DFT results

DD-RSH-CAM predicts that lithium incorporated on the silicon sublattice (LiSi) in 3C-SiC has a d_NN(Li–C) at q = +1 of 2.09 angstrom, a distance of the Li atom from the lattice site, charge +1 of 0.09 angstrom, a d_NN(Li–C) at q = 0 of 2.08 angstrom, a distance of the Li atom from the lattice site, charge 0 of 0.01 angstrom, a d_NN(Li–C) at q = -1 of 1.99 angstrom and a distance of the Li atom from the lattice site, charge -1 of 0.06 angstrom.